Calculated properties

Formula & Space group & System & Method & ΔE$_f$ [eV atom⁻¹] \\
\hline
CoMnSi$_3$ & P$\bar{4}$c2, no. 116 & - & r2SCAN & -0.24 \\
divanadium phosphide (V$_2$P) & Pnnm, no. 58 & non-spin-polarized & r2SCAN & -0.85 \\
InSiPS$_2$ & Cc, no. 9 & - & r2SCAN+rVV10 & -0.52 \\
NiScF7 & P21 & - & r2SCAN & -2.78 \\